Compound  System  Method  Remark  Result
reaction RhO(MeCp)* → RhO* + (MeCp)* on Rh(211)  -  RPBE//rev-vdW-DF2  -  forward barrier Ea,fwd, referenced to the adsorbed reactant 1.27 eV
reaction Pt(CH2)(CH3)(cod)* → Pt(CH3)(cod)* + CH2* on Si-terminated PtSi(011) (axes b < a < c)  cod: 1,5-cyclooctadiene  rev-vdW-DF2  this method missed its lab check  forward barrier Ea,fwd, referenced to the adsorbed reactant 1.01 eV
AlClI(a) → AlI(a) + Cl(a) on the Al-terminated (110) face of Al3Ti  -  rev-vdW-DF2  this method missed its lab check  forward barrier Ea,fwd, referenced to the adsorbed reactant 0.41 eV
surface reaction cyclo[CCCCHCH](a) → CCHCHCC(a) on the Ru(10-15) facet  -  rev-vdW-DF2  this method missed its lab check  forward barrier Ea,fwd, referenced to the adsorbed reactant 0.18 eV
CH3OH* → CH2OH* + H* on ethylbenzene-precovered Mo(110) (1.7 molecules/nm²)  1.75 nm² cell, PhEt: ethylbenzene  rev-vdW-DF2  this method missed its lab check on clean surfaces' barriers; the search may have missed a lower arrangement of the layer  forward barrier Ea,fwd, referenced to the adsorbed reactant 0.62 eV; reverse reaction barrier with respect to separately adsorbed products 1.26 eV
the reaction Si3H8* → SiH3SiH2SiH2* + H* on Si-terminated tetragonal WSi2(112)  -  optB88-vdW//rev-vdW-DF2  the same calculation in rev-vdW-DF2 missed its lab check  forward barrier Ea,fwd, referenced to the adsorbed reactant 0.35 eV; energy of the activated complex relative to the reactant in the gas phase -0.28 eV
the reaction CH3C(CH)NCHCHN* → CH3C(C)NCHCHN* + H* on Al/Ni-terminated NiAl(110)  -  rev-vdW-DF2  this method missed its lab check  forward barrier Ea,fwd, referenced to the adsorbed reactant 0.80 eV
dissociation step *CH3C(N)NCH(CH)CH2 → *CH3C(N)N + *CH2CHCH on the (110) facet of CoAl terminated by both Al and Co  -  RPBE//rev-vdW-DF2  -  forward barrier Ea,fwd, referenced to the adsorbed reactant 0.58 eV